formula & space group & case & method & mean NN distance [Å] & thickness between the outermost atoms [Å] & a-axis lattice constant [Å] \\
\hline
CdCl2 & P-4m2 & sheet, 1 layer & r2SCAN+D3(BJ) & 2.482 & 2.983 & 3.968 \\